Computed values

Compound & Theory & Nearest-neighbour Ti_ads–N_surf distance [Å] & Shortest bond between an Ti atom of the adsorbate and an Ti atom of the surface [Å] & Nearest-neighbour N_ads–Ti_surf distance [Å] & Longest Ti-N bond length in the adsorbate [Å] & Length of the C–N bond in the adsorbed state [Å] \\
\hline
Ti(HN(CH3)2)N adsorbed on N/Ti-terminated TiN(100) & rev-vdW-DF2 & 1.95 & 2.75 & 1.89 & 2.25 & 1.48 \\